Simulation summary

r2SCAN gives AcPdRuO6 [P-31c] a CBM effective mass of 19.00 mₑ.
r²SCAN+rVV10 gives InHfF5 [Immm] a CBM effective mass of 0.60 mₑ.
r2SCAN gives ZrTi2O6 [P1] a CBM effective mass of 8.70 mₑ.
r²SCAN+rVV10 predicts that Tl2PtBr2Cl2 [#25] has a CBM effective mass of 0.69 mₑ.
r2SCAN predicts that Sr3WO5Cl2 [#63] has a CBM effective mass of 2.80 mₑ.
r²SCAN+U gives Mn(PO4)F [#2] a CBM effective mass of 1.80 mₑ.
r²SCAN+U gives NaBiMoReO8 [#82] a CBM effective mass of 4.70 mₑ.
r2SCAN predicts that BaSn2F6 [C2/c] has a CBM effective mass of 2.10 mₑ.
r2SCAN predicts that neodymium ultraphosphate [#14] has a CBM effective mass of 0.58 mₑ.
r2SCAN gives ordered Rb0.4K0.6F [#12] a CBM effective mass of 0.55 mₑ.
r2SCAN predicts that neodymium oxytelluride [#139] has a CBM effective mass of 3.30 mₑ.
r2SCAN gives CaTa4O11 [#182] a CBM effective mass of 2.80 mₑ.
r2SCAN gives Sr2NiH5 [#107] a CBM effective mass of 0.96 mₑ.
r²SCAN+rVV10 predicts that C13H12Br2N4OZn [#2] has a CBM effective mass of 5.30 mₑ.
r²SCAN+rVV10 gives Ba8As5Br [I-4] a CBM effective mass of 0.61 mₑ.
r2SCAN predicts that Ba3Ti2S7 [I4/mmm] has a CBM effective mass of 0.25 mₑ.
r²SCAN+rVV10 gives Tl2LaCeS4 [#10] a CBM effective mass of 5.20 mₑ.
As measured, TiO2 (anatase, I41/amd) has an electron mass of 1 m_e (smallest effective mass, slightly oxygen-deficient). r2SCAN gives titanium(IV) oxide [#62] a CBM effective mass of 2.90 mₑ.
r2SCAN predicts that Ba4PtTi2O10 [Cmce] has a CBM effective mass of 1.90 mₑ.
r²SCAN+U predicts that Mg7NiSi4O16 [#2] has a CBM effective mass of 43.00 mₑ.
r²SCAN+rVV10 gives BaCaZnSb2 [#36] a CBM effective mass of 0.29 mₑ.
r2SCAN gives AgCu2TaS4 [P-42m] a CBM effective mass of 1.20 mₑ.
r²SCAN+rVV10 predicts that C12H12N2S2 [#14] has a CBM effective mass of 3.10 mₑ.
r²SCAN+rVV10 gives AsSeCl [#156] a CBM effective mass of 0.32 mₑ.